| compound | space group | case | functional | remark | E_vac − E_VBM [eV] |
|---|---|---|---|---|---|
| Zn2MgTe3 | Cmc21, orthorhombic | (010) face, slab thickness = 11.4 Å | BLYP | - | 4.9 |
| YbCsS2 | R-3m, rhombohedral | (11-20) face, slab thickness = 7.9 Å | HSE12s | 4f levels left out | 4.8 |
| CaTlTeI | - | sheet | DFT-r2SCAN | doubtful | 6.2 |
| InGaP2 | Cm | (010) surface, 6.0 Å film | PBEsol+D3(BJ) | - | 5.3 |
| PbMg2S3 | P-3m1, trigonal | (11-20) face, slab thickness = 7.6 Å | HLE17 | - | 6.2 |
| rubidium calcium chloride (RbCaCl3) | P4/mbm, tetragonal | (100) face, slab thickness = 11.1 Å | DFT-PBEsol | - | 7.1 |
| Ag3CsSe2 | C2/m, monoclinic | (100) face, slab thickness = 7.6 Å | r²SCAN+rVV10 | - | 3.8 |
| Sr4O3F2 | C2/m, monoclinic | (010) face, slab thickness = 7.2 Å | DFT-HSE06 | - | 4.2 |
| Fr5HF4 | I4/m, tetragonal | (100) face, slab thickness = 9.7 Å | r²SCAN+D4+SOC | - | 3.0 |
| GaHgTeI | - | neutral Ga(Te) defect in a sheet, 36 atoms/cell | HSE03 | doubtful | 5.0 |
| ordered Hg0.5Zn0.5S | Pmn21, orthorhombic | (100) face, slab thickness = 9.8 Å | DFT-PBEsol | - | 5.8 |
| CsAlH2 | Cmcm | (100) surface, 11.9 Å film | DFT-HSE06 | - | 2.3 |
| 4H-germanium | P63/mmc, hexagonal | (10-11) face, 7.6 Å layer with hydrogen surface passivation | WC | - | 4.5 |
| SnAlBaH | P3m1, trigonal | (11-20) face, slab thickness = 11.4 Å | HISS | - | 4.1 |
| ordered AgCl0.5Br0.5 | I-42d, tetragonal | (110) face, slab thickness = 10.6 Å | HSEsol | - | 7.3 |
| CuCs2BrCl6 | I4/mmm, tetragonal | (100) face, slab thickness = 3.7 Å | DFT-HSE06 | - | 7.0 |